{"compound": "monoclinic HfO2", "space_group": "P21/c", "system": "interstitial Cu, charge +1, no free-carrier scattering, 1e20 defects/cm³, averaged over directions", "method": "r2SCAN + T-matrix and Boltzmann transport", "remark": "this method missed its lab check on dopants that give free carriers; the defect's scattering is probably a little low; the host's anharmonic force constants fit less well than usual", "lattice thermal conductivity at 300 K (with only the defect's force-constant change, as if it had no mass) [W/(m K)]": 11.5}
{"compound": "SiO2/strained-Si0.5Ge0.5(001) (in-plane lattice constant of Si)", "system": "Si atom (bonded to 3 O at 1.62 to 1.65 Å and 1 Si at 2.56 Å; 1.3 Å from the defect's centre; 1.7 Å into the amorphous SiO2 from the interface) at an O vacancy (charge 0; 2.2 Å into the amorphous SiO2 from the interface) in a stack", "method": "HSE06 ΔSCF", "remark": "atoms' shifts narrowly missed their lab check; one small model of the interface; the alloy is an ordered stand-in; the frozen core made Si's shifts 12% too large in test molecules; includes this model's interface dipole", "core-level Si 2p binding-energy shift (relative to the mean line inside the Si0.5Ge0.5 without the defect) [eV]": 3.20}
{"compound": "H interstitial near the m-HfO2(001)/a-SiO2 interface", "system": "0.2 Å into the amorphous SiO2 from interface 2, bonded to 1 O at charge +2, bonded to 1 Hf + 1 Si at charge -1", "method": "hybrid DFT (HSE06)", "remark": "one site in one model; one charge is only metastable; this method missed its lab check; includes rebonding", "vertical level above valence band of monoclinic HfO2 (charge +2 to +1) [eV]": 3.17, "relaxation energy after the vertical transition (charge +2 to +1) [eV]": 3.50, "mass-weighted displacement ΔQ between the charge states (+2/+1) [amu^½ Å]": 11.4}
{"compound": "amorphous In-Ga-Zn oxide (In:Ga:Zn = 1:1:2)", "system": "In atom (bonded to 5 O; 3.88 Å from the defect) at an O vacancy holding two H (charge +2; as one H on metal and a hydroxyl; the missing O was bonded to 1 Ga and 2 Zn; nearest metals Ga at 1.9 Å, Zn at 2.0 Å, Zn at 2.5 Å, Ga at 3.3 Å and Zn at 3.4 Å)", "method": "HSE06 on r2SCAN geometries", "remark": "such values missed their lab check, which had only other elements; a learned potential made the glass", "quadrupole coupling C_Q of ¹¹⁵In [MHz]": 148}
{"compound": "bare (111)-oriented Ir", "system": "band of the bend of CH bonded to two C and Co (the 2nd highest in wavenumber of 6 such; one mode per cell) at the reacting site after the step CoCp(CO)2 → Co(C5H5)(CO)* + CO*, 1.0 nm² cell", "method": "DFT-PBEsol", "remark": "such values missed their lab check in r2SCAN+rVV10; the product may have lower forms", "harmonic wavenumber [cm-1]": 1218}
{"compound": "monoclinic ZrO2", "system": "Sr_Zr, net spin 0 μB at charge 0 and 1 μB at charge -1, in a metastable form at charge 0", "method": "DD-r2SCAN", "remark": "one charge is never the lowest (negative U)", "transition level above valence band (0/-1) [eV]": 1.53, "transition level below conduction band (0/-1) [eV]": 4.48}
{"compound": "one Cl atom interacting with a free-standing 1H-WS2 monolayer containing one V_S on its top face", "method": "r2SCAN+rVV10", "remark": "bonds of the sheet break open; the atom probably desorbs more easily than it passes", "zero-point correction to the barrier to pass through the sheet from where it lands (from above) [eV]": -0.01}
{"compound": "C substituting for O, with extra H, close to the interface of amorphous Al2O3 with bixbyite-type In2O3(001)", "system": "6.2 Å into the bixbyite In2O3 from interface 1", "method": "hybrid DFT (HSE06)", "remark": "one site in one model; includes a wider rearrangement of the stack; an unsure charge correction; its depth differs with its charge; the passivant doesn't stay bonded at the defect; not checked against measurements", "binding energy (positive if bound) relative to a free H atom (Fermi level at the VBM of bixbyite In2O3) [eV]": 4.02, "binding energy (positive if bound) relative to a free H atom (Fermi level at mid-gap of bixbyite In2O3) [eV]": 2.72}